{"formula": "tetragonal dimolybdenum nitride", "sg": "I41/amd", "case": "tantalum diffusion via vacancies, substitutional on the Mo site, paired with V_Mo", "xc": "optB86b-vdW on r²SCAN geometries", "remark": "the same calculation in r2SCAN missed its lab check; the host's order may not be its lowest; the perfect host can distort, which makes this less sure; a lower path may be missing", "activation energy of diffusion at a fixed vacancy concentration [eV]": 2.59}